| crystal | symmetry | case | functional | remark | result |
|---|---|---|---|---|---|
| Au4RhSc5 | P4/mmm | neutral Sc-on-Au antisite (ScAu) (8-fold site), calculated in a cell of 40 atoms | rMS-RPBEl | - | density of electronic states g(E) within roughly 0.4 eV on either side of the Fermi level 0.710 states/eV per atom |
| dinickel germanide (Ni2Ge) | P63/mmc | Ta atom occupying a Ge lattice site (TaGe), 25% Ta doping | HSE | - | density of electronic states g(E) within roughly 0.4 eV on either side of the Fermi level 0.422 states/eV per atom |
| Mo3VNb | C2/c | - | HSE | - | density of electronic states g(E) within roughly 0.4 eV on either side of the Fermi level 0.498 states/eV per atom |
| Mo3S3I | R-3 | - | r²SCAN+SOC | - | density of electronic states g(E) within roughly 0.4 eV on either side of the Fermi level 0.565 states/eV per atom |
| FeYGe2 | R-3m | neutral Y vacancy (VY), calculated in a cell of 32 atoms | HISS | not the ground state | density of electronic states g(E) within roughly 0.4 eV on either side of the Fermi level 0.243 states/eV per atom; spin polarization near the Fermi level -1.96 %; maximum site-projected spin moment 2.991 μB |
| Rh5Sc2B2Si | P4/mbm | - | DFT-LDA | - | density of electronic states g(E) within roughly 0.4 eV on either side of the Fermi level 0.277 states/eV per atom |
| W7Ta | P-4m2 | Ti atom occupying a Ta lattice site (TiTa), substituted fraction x = 1/4 | HSE | - | density of electronic states g(E) within roughly 0.4 eV on either side of the Fermi level 0.447 states/eV per atom |
| ZrMoZn4 | F-43m | neutral Zr-on-Zn antisite, 24-atom cell | GGA-PBEsol | doubtful: the average over energy may be far from the value at the Fermi level itself, and can even change the other way | density of electronic states g(E) within roughly 0.4 eV on either side of the Fermi level 0.575 states/eV per atom |